PBEsol+DMFT at 600 K, paramagnetic gives Co2LiO4 (C2/c) (double counting: following, bands: pbesol, kelvin: 600) a maximum persistent local moment μ_loc (one Cartesian component, paramagnetic DMFT) of 1.03 Bohr magnetons and a maximum DMFT instantaneous local moment √⟨m_z²⟩ of 1.54 Bohr magnetons.
r2SCAN+DMFT at 600 K, paramagnetic predicts that CaAgO2 (C2/m) (double counting: following, bands: r2scan, kelvin: 600) has a maximum persistent local moment μ_loc (one Cartesian component, paramagnetic DMFT) of 0.57 Bohr magnetons and a maximum DMFT instantaneous local moment √⟨m_z²⟩ of 0.78 Bohr magnetons.
r2SCAN+DMFT at 600 K, paramagnetic predicts that Ni2Mg5O8 (Immm) (double counting: following, bands: r2scan, kelvin: 600) has a maximum persistent local moment μ_loc (one Cartesian component, paramagnetic DMFT) of 1.87 Bohr magnetons and a maximum DMFT instantaneous local moment √⟨m_z²⟩ of 1.91 Bohr magnetons.
r2SCAN+DMFT at 600 K, paramagnetic predicts that CuSrF4 (I4/mcm) (double counting: following, bands: r2scan, kelvin: 600) has a maximum persistent local moment μ_loc (one Cartesian component, paramagnetic DMFT) of 0.94 Bohr magnetons and a maximum DMFT instantaneous local moment √⟨m_z²⟩ of 0.97 Bohr magnetons.
r2SCAN+DMFT at 600 K with no U on the anions, paramagnetic gives Al2CuO4 (I4_1/amd) (double counting: following, bands: r2scan, kelvin: 600) a maximum persistent local moment μ_loc (one Cartesian component, paramagnetic DMFT) of 0.88 Bohr magnetons and a maximum DMFT instantaneous local moment √⟨m_z²⟩ of 0.94 Bohr magnetons.
r2SCAN+DMFT at 600 K with a fixed double counting, paramagnetic gives AlBe4Co (F-43m) (double counting: fixed, bands: r2scan, kelvin: 600) a maximum persistent local moment μ_loc (one Cartesian component, paramagnetic DMFT) of 0.06 Bohr magnetons and a maximum DMFT instantaneous local moment √⟨m_z²⟩ of 1.28 Bohr magnetons.
r2SCAN+DMFT at 600 K with U = 2 eV and J = 0.58 eV, paramagnetic predicts that Rh4TcO8 (R-3m) (u: 2.0, j: 0.58, double counting: following, bands: r2scan, kelvin: 600) has a maximum persistent local moment μ_loc (one Cartesian component, paramagnetic DMFT) of 2.51 Bohr magnetons and a maximum DMFT instantaneous local moment √⟨m_z²⟩ of 2.76 Bohr magnetons.